Q: What does HSE06-D3(BJ)//r²SCAN+rVV10 give for the etch step (*Si)2Si(OH)2 + HF(g) → (*Si)SiF(OH)2 + *SiH (HF breaking the Si-Si back bond; once the site has reacted with 1 H2O) on Si(111) covered by 1 ML H (one per top Si atom) (periodic surface cell, 1.15 nm² in area) (remark: not checked against measurements)?
A: The binding energy of the reactant on the surface before reaction (negative if bound) is -0.50 eV and the reaction energy from the separated reactants to the product is -0.99 eV.

Task: estimate the RPBE//r²SCAN+rVV10 result for the ligand transfer F* + Hacac → acac* + HF, which hands acac to a top Si atom (originally bonded to 3 O and 1 F) on F-covered α-cristobalite SiO₂(101), 4.9 F per nm² (periodic surface cell, 1.63 nm² in area) (remark: not checked against measurements).
Answer: binding energy of the reactant on the surface before reaction (negative if bound) 0.21 eV, reaction energy to the adsorbed products, referenced to the separated reactants, excluding desorption 1.07 eV and energy change of reaction at infinite separation of reactants and products, using the lowest-energy form of the surface found 1.16 eV